transition-state theory on PBEsol with r2SCAN+rVV10's prefactor gives one Mn adatom on strained Cu(100) (ε_xx = ε_yy = +1.5%) (remark: not checked against measurements; the prefactor is assumed, and may be tenfold off) a Γ_ex per path for adatom exchange with a surface atom at 25 °C of 1.5 s⁻¹, a Γ_ex per path for adatom exchange with a surface atom at 100 °C of 450 s⁻¹, a Γ_ex per path for adatom exchange with a surface atom at 250 °C of 300000 s⁻¹ and a Γ_ex per path for adatom exchange with a surface atom at 400 °C of 1.1e+07 s⁻¹. transition-state theory on RPBE with r2SCAN+rVV10's prefactor gives a Co adatom on Ag(110) (remark: the same calculation in r2SCAN+rVV10 missed its lab check on barriers; the adatom is metastable, as it's lower once it enters or rearranges the surface; the prefactor is assumed, and may be tenfold off) a Γ_ex per path for adatom exchange with a surface atom at 25 °C of 3.8e+08 s⁻¹, a Γ_ex per path for adatom exchange with a surface atom at 100 °C of 2.2e+09 s⁻¹, a Γ_ex per path for adatom exchange with a surface atom at 250 °C of 1.7e+10 s⁻¹ and a Γ_ex per path for adatom exchange with a surface atom at 400 °C of 5.1e+10 s⁻¹.